Crystal	Case	Method	Remark	Result
pristine Ir(111)	P atom (bonded to 3 H, and to Ir of the surface) of intact adsorbed PH3, 0.98 nm⁻² coverage	PBEsol ΔSCF on r²SCAN+rVV10 geometries	not checked against measurements; at best metastable, as a reacted form is lower	EB(P 2p3/2) + Φ(adsorbate-free surface) − EB(P 2p3/2 of P bonded to 3 H in gas-phase PH₃) -0.66 eV
Si(100)-(2×1), with one H on each dimer atom	P atom (in Cl2P; bonded to 2 Cl, and to Si of the surface) of reacted PCl3 (split into Cl2P (on Si) and Cl (on Si)), coverage 0.85 per nm²	HSE06 ΔSCF on r²SCAN+rVV10 geometries	not checked against measurements; other products may be lower; less sure, as electrons probably drifted into a level that the hole pulls down	XPS chemical shift of P 2p3/2 vs. P bonded to 3 Cl in PCl₃(g) -3.68 eV
pristine Al(111)	P atom (bonded to 3 H, and to Al of the surface) of intact adsorbed PH3, 0.91 nm⁻² coverage	PBEsol ΔSCF on r²SCAN+rVV10 geometries	not checked against measurements	EB(P 2p3/2) + Φ(adsorbate-free surface) − EB(P 2p3/2 of P bonded to 3 H in gas-phase PH₃) -1.68 eV
pristine NiSi(010) in the Pnma setting with b as the smallest lattice parameter	P atom (bonded to 3 H, and to Ni of the surface) of intact adsorbed PH3, 0.89 nm⁻² coverage	PBEsol ΔSCF on r²SCAN+rVV10 geometries	not checked against measurements; the thin slab distorts; the surface is metastable, as it has a lower form; at best metastable, as a reacted form is lower	EB(P 2p3/2) + Φ(adsorbate-free surface) − EB(P 2p3/2 of P bonded to 3 H in gas-phase PH₃) -1.52 eV
bare CoSi2(111), ending in a Si-Co-Si trilayer	P atom (bonded to 3 H, and to Co of the surface) of intact adsorbed PH3, coverage 0.91 per nm²	r²SCAN ΔSCF on r²SCAN+rVV10 geometries	not checked against measurements	EB(P 2p3/2) + Φ(adsorbate-free surface) − EB(P 2p3/2 of P bonded to 3 H in gas-phase PH₃) -1.01 eV; phosphorus 2p3/2 chemical shift (initial-state part, relative to phosphorus bonded to 3 H in PH₃ vapour, after adding the work function of the surface without adsorbates) 2.29 eV; relaxation contribution to the P 2p3/2 chemical shift relative to P bonded to 3 H in the free PH₃ molecule, after addition of the adsorbate-free substrate's work function -3.30 eV
pristine Mo(110)	P atom (bonded to 3 H, and to Mo of the surface) of intact adsorbed PH3, 0.89 nm⁻² coverage	r²SCAN ΔSCF on r²SCAN+rVV10 geometries	not checked against measurements; at best metastable, as a reacted form is lower	EB(P 2p3/2) + Φ(adsorbate-free surface) − EB(P 2p3/2 of P bonded to 3 H in gas-phase PH₃) -2.84 eV; phosphorus 2p3/2 chemical shift (initial-state part, relative to phosphorus bonded to 3 H in PH₃ vapour, after adding the work function of the surface without adsorbates) 1.22 eV; relaxation contribution to the P 2p3/2 chemical shift relative to P bonded to 3 H in the free PH₃ molecule, after addition of the adsorbate-free substrate's work function -4.06 eV
pristine NiAl(110)	P atom (bonded to 3 H, and to Ni of the surface) of intact adsorbed PH3, 1.08 nm⁻² coverage	r²SCAN ΔSCF on r²SCAN+rVV10 geometries	not checked against measurements	EB(P 2p3/2) + Φ(adsorbate-free surface) − EB(P 2p3/2 of P bonded to 3 H in gas-phase PH₃) -1.28 eV; phosphorus 2p3/2 chemical shift (initial-state part, relative to phosphorus bonded to 3 H in PH₃ vapour, after adding the work function of the surface without adsorbates) 2.02 eV; relaxation contribution to the P 2p3/2 chemical shift relative to P bonded to 3 H in the free PH₃ molecule, after addition of the adsorbate-free substrate's work function -3.30 eV
bare (0001)-oriented β-Si₃N₄ surface	P atom (in PH2; bonded to 2 H, and to Si of the surface) of reacted PH3 (split into PH2 (on Si) and H (on N)), 0.67 nm⁻² coverage	HSE06 ΔSCF on r²SCAN+rVV10 geometries	not checked against measurements; the surface is metastable, as it has a lower form; other products may be lower	XPS chemical shift of P 2p3/2 vs. P bonded to 3 H in PH₃(g) -2.09 eV
hydroxylated α-Al2O3(0001), with 15.3 bridging OH per nm²	P atom (bonded to 5 F, and to O of the surface) of intact adsorbed PF5, coverage 0.73 per nm²	r²SCAN ΔSCF on r²SCAN+rVV10 geometries	not checked against measurements; at best metastable, as a reacted form is lower; a bond of the surface opens	XPS chemical shift of P 2p3/2 vs. P bonded to 5 F in PF₅(g) -3.75 eV; initial-state contribution to the P 2p3/2 core-level shift relative to P bonded to 5 F in gas-phase PF₅ -2.15 eV; electronic relaxation part of the phosphorus 2p3/2 XPS shift, referenced to P attached to 5 F in PF₅ vapour -1.60 eV
pristine RuAl(110)	P atom (bonded to 3 Cl, and to Ru of the surface) of intact adsorbed PCl3, 1.00 nm⁻² coverage	RPBE ΔSCF on r²SCAN+rVV10 geometries	not checked against measurements; at best metastable, as a reacted form is lower	EB(P 2p3/2) + Φ(adsorbate-free surface) − EB(P 2p3/2 of P bonded to 3 Cl in gas-phase PCl₃) -3.59 eV
clean monoclinic HfO₂(1̄11) slab	P atom (bonded to 3 H, and to Hf of the surface) of intact adsorbed PH3, 0.76 nm⁻² coverage	HSE06 ΔSCF on r²SCAN+rVV10 geometries	not checked against measurements	XPS chemical shift of P 2p3/2 vs. P bonded to 3 H in PH₃(g) -0.32 eV
dried amorphous SiO2, with strained, exposed Si and 1.4 free OH per nm²	P atom (bonded to 3 H, and to Si of the surface) of intact adsorbed PH3, coverage 0.69 per nm²	r²SCAN ΔSCF on r²SCAN+rVV10 geometries	not checked against measurements; one small patch, and a learned potential made the glass; the surface is metastable, as it has a lower form	XPS chemical shift of P 2p3/2 vs. P bonded to 3 H in PH₃(g) 1.52 eV; initial-state contribution to the P 2p3/2 core-level shift relative to P bonded to 3 H in gas-phase PH₃ 2.71 eV; electronic relaxation part of the phosphorus 2p3/2 XPS shift, referenced to P attached to 3 H in PH₃ vapour -1.19 eV
pristine Ru(0001)	P atom (bonded to 3 Ru of the surface) of reacted PCl3 (split into P (on Ru) and 3 × Cl (on Ru)), 0.99 nm⁻² coverage	RPBE ΔSCF on r²SCAN+rVV10 geometries	not checked against measurements; other products may be lower	EB(P 2p3/2) + Φ(adsorbate-free surface) − EB(P 2p3/2 of P bonded to 3 Cl in gas-phase PCl₃) -6.50 eV
pristine AlN(101̄0)	P atom (bonded to 3 H, and to Al of the surface) of intact adsorbed PH3, 1.08 nm⁻² coverage	HSE06 ΔSCF on r²SCAN+rVV10 geometries	not checked against measurements	XPS chemical shift of P 2p3/2 vs. P bonded to 3 H in PH₃(g) -0.26 eV
pristine W(110)	P atom (in HP; bonded to H, and to 4 W of the surface) of reacted PH3 (split into HP (on W) and 2 × H (on W)), 0.88 nm⁻² coverage	RPBE ΔSCF on r²SCAN+rVV10 geometries	not checked against measurements; other products may be lower	EB(P 2p3/2) + Φ(adsorbate-free surface) − EB(P 2p3/2 of P bonded to 3 H in gas-phase PH₃) -3.09 eV